{"compound": "Si (elemental silicon)", "system": "aluminum–oxygen complex (Al_Si–O_i), charge -1, C1 but nearly Cs symmetry, local vibrational mode: the highest of 2, an asymmetric Si-O-Al stretch", "method": "PBEsol at r2SCAN's lattice", "harmonic mode frequency ω (64-site supercell, Brillouin zone sampled at one point) [cm-1]": 1024}